Simulation summary

crystal; case; theory; remark; transition-state energy relative to the isolated neutral passivated site and gas-phase H₂ [eV]
an O dangling bond (backed by three Hf) near the interface of amorphous HfO2 on monolayer MoS2; 1.4 Å into the amorphous HfO2 from interface 2, total charge 0, reaction: O-H + H′2 → O-H′ + HH′; HSE06+D3(BJ); "one path at one site in one model; more than one step, with one saddle converged; not checked against measurements"; 1.22